Simulation summary

Crystal  Space group  Case  Method  Remark  Result
Al₂GaNi₂(112̄0) slab  P3m1  6.0 Å thick layer  LDA  -  surface formation energy 1.90 J/m^2
CdCoIrSi  P4mm  -  PET-OMat-S (machine-learned potential)  -  arithmetic mean of the Voigt and Reuss shear moduli 73.15 GPa; Young's modulus (Voigt–Reuss–Hill average) 191.2 GPa; elastic stiffness constant C11 324.6 GPa; elastic stiffness constant C12 99.04 GPa; elastic stiffness constant C13 107.6 GPa; elastic stiffness constant C33 223.7 GPa
ZnTiTe₄  P2/m  neutral tellurium vacancy (V_Te) (4-fold site), supercell size: 24 atoms  PBE  -  density of electronic states g(E) within roughly 0.4 eV on either side of the Fermi level 0.489 states/eV per atom
ordered Ta₀.₅Nb₀.₅As₀.₅P₀.₅  Imm2  neutral tantalum-on-niobium antisite (Ta_Nb), supercell size: 36 atoms, reference: pure elements  PBE  -  defect formation energy 0.25 eV
ordered Ta₀.₅Nb₀.₅PO₅  P4mm  neutral oxygen vacancy (V_O) (site 3 of 4), supercell size: 28 atoms, reference: pure elements  SevenNet-l3i5 (machine-learned potential)  -  defect formation energy 6.15 eV
ordered In₀.₅Ga₀.₅P₀.₅As₀.₅  P3m1  neutral indium-on-arsenic antisite (In_As) (next to 1 Ga and 3 In), supercell size: 32 atoms, reference: pure elements  SCAN  doubtful: it includes the strain energy of another functional's geometry  defect formation energy 1.65 eV
Cr₂WNbN₂  P4/nmm  -  PBE  without LO-TO splitting  maximum zone-center phonon frequency (no LO-TO splitting) 566 cm^-1
Cd₂PCl  R3m  neutral cadmium-on-phosphorus antisite (Cd_P), supercell size: 28 atoms  PBEsol  -  average outward displacement of the defect's nearest neighbors -0.105 Å; displacement d_max of the most displaced host atom 0.919 Å